[rev-vdW-DF2] O2 on the Ru(10-15) surface at a p-cymene precoverage of 0.6 molecules nm⁻², 1.69 nm² cell, cymene: p-cymene (remark: an adsorbed state may be short-lived; it may split as it lands; the search may have missed a lower arrangement of the layer): closest O(ads)–Ru(surf) contact = 1.93 Å, d(O–O) in the adsorbate = 1.45 Å
[optB88-vdW//rev-vdW-DF2] reaction MoOCl4* + B* → MoOCl3* + BCl* on Mo(321) precovered with 16.2 B per nm², periodic surface cell of 1.11 square nanometres (remark: the same calculation in rev-vdW-DF2 missed its lab check on clean surfaces' barriers; it may split as it lands; the surface itself rearranges; the search may have missed a lower arrangement of the layer): activation energy Ea (reference: reactants adsorbed separately) = 1.39 eV
[DD-PBE0 on HSE06 geometries] baddeleyite (zirconium dioxide), pair made of a substitutional Ta impurity at the Zr site and a substitutional Al impurity at the Zr site, charge -1, spin 1/2, about C1 symmetry, nucleus: O with 1 Ta at 2.02 Å and 2 Zr at 2.08 to 2.11 Å, 2.02 Å from the atom with the most spin: ¹⁷O isotropic hyperfine coupling constant = 3.88 MHz, electron–nuclear dipolar coupling constant T for ¹⁷O (A∥ = A_iso + 2T) = -4.03 MHz, nuclear quadrupole coupling constant of ¹⁷O = 2.47 MHz, spin density integrated over the atom's Voronoi cell = 0.046 electrons
[RPBE//rev-vdW-DF2] reaction Co(acac)3* → Co(CH3C(O)CHC(CH2)O)(acac)2* + H* on Si-terminated CoSi2(111) precovered with 4.0 CH3 per nm², 1.49 nm² cell, acac: acetylacetonate (remark: it binds differently on the clean surface): ΔΔE_TS (covered − clean, each vs. gas phase) = 0.06 eV
[HSE06] diamond cubic Si [Fd-3m], N on Si's site next to S on Si's site, charge 0, spin 1/2, about C3v symmetry, nucleus: S with 3 Si at 2.31 Å, part of the defect, 2.31 Å from the atom with the most spin (remark: the cell is far too small for this state; sensitive to the k-mesh; the isotropic part lacks core polarization): sulfur-33 hyperfine interaction principal value closest to zero = 136 MHz, principal component of A(³³S) with the second-largest magnitude = 136 MHz, largest-magnitude principal component of A(³³S) = 140 MHz
[HSE06 on r2SCAN geometries] indium gallium oxide (amorphous, 3 In per 1 Ga), In atom (bonded to 6 O and 1 H; to 6 O without the defect; 2.14 Å from the defect) at an O vacancy holding one H (charge +1; as H on metal; the missing O was bonded to 3 In and 1 Ga; nearest metals In at 2.1 Å, Ga at 2.2 Å, In at 2.2 Å, In at 2.5 Å and In at 3.4 Å) (remark: such values missed their lab check, which had only other elements; a learned potential made the glass): ¹¹⁵In NQCC (C_Q) = 129 MHz
[HSE06] alpha-Al2O3 [R-3c], Rh on Al's site, charge -2, spin 1, about C3 symmetry, nucleus: Rh with 6 O at 2.13 to 2.27 Å, part of the defect and with the most spin (remark: transition-metal guests' couplings missed their lab check; the orbital term is left out, and may be large): A_iso(¹⁰³Rh) = 68.0 MHz, anisotropic ¹⁰³Rh hyperfine constant b (A∥ = a + 2b) = 1.47 MHz
[r2SCAN+rVV10 on r2SCAN geometries] rearranged form of amorphous Si3N4 with F and NH, one impact of a neutral 50 eV Ar atom, incident at 75° from the normal, on a line that passes 0.80 Å from H 0.7 Å above the top and 1.53 Å from N at the top, slab at 0 K, at the moment of the greatest force on the projectile (remark: not checked against measurements; one trajectory, not a mean; a learned potential made the glass): potential energy V (zero for the slab at rest with the projectile far away) = 12.88 eV
[r²SCAN] interstitial H in amorphous In-Hf oxide (In:Hf = 5:1), charge +1, as a hydroxyl whose O is bonded to In at 2.31 Å, Hf at 2.34 Å, In at 2.43 Å, with the next O 1.93 Å from H (remark: a learned potential made the glass; this method's wavenumbers just missed their lab check): ω(O-H), harmonic stretch = 3530 cm^-1, O–H distance = 0.976 Å, Bader net charge on hydrogen = 0.58 e
[r²SCAN] indium gallium oxide (amorphous, 1 In per 5 Ga), O atom (bonded to 1 In and 2 Ga; 2.98 Å from the defect) at an O vacancy holding one H (charge +1; as H on metal; the missing O was bonded to 1 In and 2 Ga; nearest metals Ga at 1.6 Å, In at 2.3 Å, Ga at 2.7 Å, Ga at 2.9 Å and Ga at 3.2 Å) (remark: not checked against measurements; a learned potential made the glass; includes a lasting rearrangement of the glass; without the cell's charged background, about 0.2 eV higher per unit of positive charge; with the core hole its sign may differ): initial-state chemical shift of the O 1s binding energy from its mean in the defect-free film = 0.74 eV, initial-state O 1s core-level binding energy shift relative to the same atom in the defect-free structure = 0.38 eV
[ωB97M-V//ωB97X-D3(BJ)] gas-phase dissociation Ni(vtms)(CO)3 → Ni(vtms)(CO)2 + CO, vtms: vinyltrimethylsilane (remark: not checked against measurements): bond dissociation energy at 0 K = 0.55 eV
[r2SCAN+rVV10] amorphous Ta3N5, one N2 molecule, at one cell's lowest site, centred 2.24 Å from the nearest atom of the undisturbed glass, closest contact N to Ta 2.20 Å, at rest (remark: a learned potential made the glass; bonds of the glass change; for the intact gas, which may also react with the glass): highest harmonic normal-mode frequency of the gas species with the glass network fixed = 2350 cm^-1, harmonic vibrational frequency of the guest's 2nd highest mode with the glass atoms frozen = 410 cm^-1, 3rd highest harmonic frequency of the guest (host atoms fixed) = 390 cm^-1, harmonic vibrational frequency of the guest's 4th highest mode with the glass atoms frozen = 320 cm^-1, harmonic vibrational frequency of the guest's 5th highest mode with the glass atoms frozen = 230 cm^-1, harmonic vibrational frequency of the guest's 6th highest mode with the glass atoms frozen = 160 cm^-1
[RPBE] NiAl(110)-supported Bi_3 cluster (bare support), adsorption only, no surface reaction (remark: the same calculation in r2SCAN+rVV10 missed its lab check): relative energy of the upright or heaped isomer with respect to the flat-lying isomer = 2.70 eV
[PBEsol on r2SCAN geometries] added molybdenum atom in amorphous SiOₓ at x = 1.75, averaged over cells with only the lowest-energy site of each counted (remark: not checked against measurements; the glass is a bond-switching model): E(2+/+) - E_VBM = 0.77 eV, E(+/0) - E_VBM = 1.66 eV
[PBEsol] Bi diffusion along the coincidence interface of Cu(111) with N-terminated WC-type TaN(0001), matched at 4:3 surface cells, rotated by 30°, TaN strained by -0.6% and -0.6% (remark: the same calculation in r2SCAN missed its lab check; an idealized interface): [-101] diffusion activation energy, migration plus any defect formation = 1.25 eV, [1-21] diffusion activation energy, migration plus any defect formation = 1.25 eV, change in diffusion activation energy from bulk to boundary (direction of lowest activation energy) = -0.31 eV, activation enthalpy of s·δ·Dgb relative to volume diffusion, lowest-energy direction = -0.35 eV
[LAK on r2SCAN geometries] indium gallium oxide (amorphous, 1 In per 2 Ga), O atom (bonded to 1 In and 2 Ga; 3.10 Å from the defect) (the lower in coupling of 2 such) at an O vacancy (charge 0; the missing O was bonded to 2 In and 1 Ga; nearest metals Ga at 1.4 Å, In at 2.1 Å, In at 2.5 Å, Ga at 2.9 Å and Ga at 3.3 Å) (remark: such values missed their lab check; a learned potential made the glass): ¹⁷O quadrupole coupling constant (C_Q) = 3.21 MHz
[PBEsol on r2SCAN geometries] tetragonal NbAl3 (niobium trialuminide) [I4/mmm], Au diffusing by the vacancy mechanism, replacing aluminum, with an aluminum-site vacancy as its partner (remark: not checked against measurements; activation energies built on it missed their lab check): activation energy for migration within the (001) plane = 1.66 eV, Em (3D), upper bound = 1.82 eV, highest transition-state energy among the impurity hops, referenced to the ground-state impurity–vacancy complex = 1.66 eV
[HSE06 on r2SCAN geometries] amorphous multicomponent oxide with In, Ga and Zn cations in a mole ratio of 1:3:2, Zn atom (neighbours O at 1.96, 2.07 and 2.23 Å; H at 1.56 Å; nearest metal Zn at 2.79 Å; 1.56 Å from the defect) at interstitial H (charge -1; as H on metal; nearest metals Zn at 1.6 Å, Ga at 1.9 Å, Ga at 2.7 Å, Zn at 2.7 Å and Zn at 3.6 Å) (remark: such values missed their lab check; a learned potential made the glass; usually not the lowest form at this charge): electric quadrupole interaction constant C_Q(⁶⁷Zn) = -37.6 MHz, electric field gradient asymmetry parameter = 0.68
[PBEsol ΔSCF on r2SCAN+rVV10 geometries] θ-TaN(0001), with a full layer of NH in the places of the next N, surface N atom (bonded to 3 Ta, and to Ta of the adsorbate; 0.1 Å above the adsorbate-free surface's top heavy atom) beside the adsorbed product of the step N-TaCl4* + H → N-TaCl3* + HCl (earlier: TaCl5 binds at N-H and loses Cl as HCl), coverage 1.12 per nm² (remark: its lab check passed, but had no case like this; an idealized termination; the program warned about the relaxation's electronic state; the slab is probably too thin, so it may be 0.4 eV off; the product may have lower forms): N 1s binding energy (referenced to the Fermi level, calibrated to one measured line) = 396.64 eV, N 1s binding energy shift relative to the substrate peak = -1.59 eV
[detailed balance with unit sticking on rev-vdW-DF2] Al(CH3)F2 on the Al-terminated (110) surface of D0₂₃ ZrAl3 (remark: this method missed its lab check on binding energies): log10(k_des/s⁻¹) at 200 °C = -3.0, log10(k_des/s⁻¹) at 300 °C = 0.5, log10(k_des/s⁻¹) at 400 °C = 3.0
[LDA] polar orthorhombic (Pca21) ZrO2 with Ce on 12.5% of the cation sites, (111) film at 0% biaxial strain, one quasi-random Zr28Ce4O64 cell, uniform polarization reversal with the polar and spacer layers swapping roles (remark: not checked against measurements): switching barrier Eb = 17.4 meV per formula unit, E_reversed − E_initial (dopants fixed in place) = 5.1 meV per formula unit, c-axis spontaneous polarization, half the polarization change on switching = 48.5 μC cm⁻²
[harmonic transition-state theory on optB88-vdW//rev-vdW-DF2] dissociation of WOF4* into WF4* and O* on the Si-terminated (112) surface of tetragonal WSi2 precovered with 14.5 Si/nm², periodic surface cell of 1.24 square nanometres (remark: the same calculation in rev-vdW-DF2 missed its lab check on clean surfaces' barriers; the search may have missed a lower arrangement of the layer; only an estimate, as no saddle converged; may be too fast, as any rise to the separated fragments isn't counted): base-10 logarithm of the reactive sticking coefficient at 300 °C = -1.5
[PBE0-D3(BJ) on r2SCAN+rVV10 geometries] amorphous WO3, reaction W-O + HF → W-F + H-O of one molecule with one W-O bond, at one 1.69 Å bond picked as typical, with the attacked W bonded to 6 O, and the leaving O to 1 W (remark: the same calculation in r2SCAN+rVV10 missed its lab check on reaction energies; a learned potential made the glass; its cells are open ones, with large voids; the search is unsure in glasses with a metal; the attacked bond doesn't fully break): overall reaction energy from the free gas molecule and guest-free glass to the product (negative if downhill) = 0.01 eV
[r²SCAN] Ti (Si site) at the Si-term. CoSi2(111)/Si-term. 3C-SiC(111) coincidence interface, one solute atom per 1.10 nm², with SiC strained 1.5% and 1.5% to fit a 9:13 surface-cell match at 13.9° rotation (remark: this method missed its lab check; an idealized interface, with no sites tried inside the SiC): Rice-Wang change in work of separation per solute atom, solute on the CoSi2 fracture surface (negative if embrittling) = 0.25 eV, ΔW_sep/A, solute on the CoSi2 fracture surface = 0.04 J m⁻²
[HSE06 ΔSCF on r2SCAN geometries] amorphous-phase Ga2O3, O atom (of those within 4 Å) whose 1s level changes most at an O vacancy (charge 0) (remark: not checked against measurements; a learned potential made the glass; some sites include a lasting rearrangement of the glass): O 1s ⟨ΔEb⟩ over 33 sites (zero at the mean O binding energy of the film without defects) = 0.04 eV, O 1s core-level binding energy shift relative to the O average in the defect-free film (minimum over 33 sites) = -0.94 eV, O 1s core-level shift (CLS) from the mean O 1s BE of the defect-free film, maximum across 33 sites = 0.78 eV, 1-standard-deviation spread of the O 1s XPS chemical shift over 33 sites = 0.52 eV, ΔEB(O 1s) relative to the O average in the defect-free film (mean of the 28 sites coordinated to 3 Ga) = 0.07 eV
[HSE06 at r2SCAN's lattice] HfZrO4 (HZO) [Pc], pair made of a substitutional N impurity at the O site and a substitutional C impurity at the O site, polar orthorhombic structure, Hf and Zr on alternating (001) atomic planes, -1 charge state, on 4-fold and 3-fold coordinated O, C1 local symmetry: bond length r(N–C) in the defect centre = 1.509 Å
[BEEF-vdW on rev-vdW-DF2 geometries] pristine (110) face of RuO2, ordered monolayer of the alcohol C8H18O (R-OH → RO* + H*, R = octyl, H* on a surface anion) (remark: not checked against measurements; r2SCAN+rVV10's magnetism here may be an artefact; a small difference, which magnifies errors; at one density or more, protons moved, so the layer isn't quite the equation's product; at one density or more, without spin, though the layer may be magnetic): reaction energy ΔEr per molecule inserted into the monolayer (from 3.40 to 5.10 molecules/nm², negative if downhill) = -0.7 eV
[r2SCAN on r2SCAN+rVV10 geometries] F-terminated m-HfO2(-111) (18.3 F nm⁻²), surface Hf atom (bonded to 3 O, 4 F and H; 2.2 Å below the adsorbate-free surface's top heavy atom) beside intact adsorbed Si2H6, coverage 0.76 × 10¹⁴ cm⁻² (remark: the surface is metastable, as it has a lower form; less sure, as electrons probably drifted into a level that the hole pulls down): atoms-in-molecules (AIM) charge on Hf with the core vacancy present and its charge counted = 2.85 e
[harmonic transition-state theory on r2SCAN+rVV10//rev-vdW-DF2] reaction Ti(N(CH3)2)2Cl2* + H* → Ti(N(CH3)2)2Cl* + HCl* on Si-terminated C49-TiSi2(021) (axes a < c < b) (remark: the same calculation in rev-vdW-DF2 missed its lab check on barriers): log₁₀(k1/s⁻¹), forward step, per site with θ = 1 for each adsorbed reactant, T = 200 °C = -4.1, log₁₀(k1/s⁻¹), forward step, per site with θ = 1 for each adsorbed reactant, T = 300 °C = -1.2, log₁₀(k1/s⁻¹), forward step, per site with θ = 1 for each adsorbed reactant, T = 400 °C = 0.9, log10 kb (s⁻¹ per site, unit coverages) at 300 °C = 9.8
[r2SCAN+rVV10] P42/nmc tetragonal Hf0.5Zr0.5O2 containing 3.12% magnesium and 6.25% tantalum on the metal sites, unstressed, disorder represented by a single Zr15Hf14Ta2MgO64 quasirandom cell (remark: the tetragonal cell is distorted, and is tetragonal only on average; the atoms moved further after the cell was relaxed, which leaves some stress): average Born effective charge of Ta = 6.30 e, average Born effective charge of Hf = 5.29 e, average Born effective charge of Zr = 5.37 e, average Born effective charge of Mg = 2.31 e, average Born effective charge of O = -2.65 e
[PBEsol ΔSCF on r2SCAN+rVV10 geometries] clean Cu(111) surface, C atom (bonded to 3 H and C; C-C 1.52 Å; one of 2 alike) of intact adsorbed Ti(OiPr)4, coverage 0.67 × 10¹⁴ cm⁻² (remark: not checked against measurements; the hole is probably overscreened in this small cell; a charge-transfer final state, so the main line may lie higher): core-level C 1s binding-energy shift (relative to C bonded to 3 H and C in gaseous Ti(OiPr)4, after adding the adsorbate-free surface's work function) = 1.08 eV
[optB86b-vdW on r2SCAN geometries] cubic HfC (hafnium carbide) [Fm-3m], Mg in solid solution, Δμi ≤ 0 and vacancy E_f ≥ 0 as the only bounds on the rich limits, no limits from other compounds (remark: not checked against measurements): activation energy for interstitial diffusion at equilibrium under Hf-rich conditions, referenced to the most stable site = 5.43 eV, activation energy for interstitial diffusion at equilibrium under C-rich conditions, referenced to the most stable site = 6.85 eV